Calculated properties

Ca4Hg3Sb (I4/mmm) | r2SCAN | Hg 5d orbital occupancy per atom 10 | normalized first moment of the occupied Hg 5d projected density of states about E$_{F}$ -7.69 eV | Sb 5s orbital occupancy per atom 1.8 | normalized first moment of the occupied Sb 5s projected density of states about E$_{F}$ -9.46 eV | Sb 5p orbital occupancy per atom 4.8 | normalized first moment of the occupied Sb 5p projected density of states about E$_{F}$ -2.45 eV
PbLuCuSe2S (Cmcm) | r2SCAN | Cu 3d orbital occupancy per atom 9.7 | barycentre of the filled part of the Cu 3d band referenced to the valence band edge E$_{v}$ -1.87 eV | Se 4p orbital occupancy per atom 4.7 | barycentre of the filled part of the Se 4p band referenced to the valence band edge E$_{v}$ -2.58 eV | S 3p orbital occupancy per atom 4.8 | barycentre of the filled part of the S 3p band referenced to the valence band edge E$_{v}$ -3.42 eV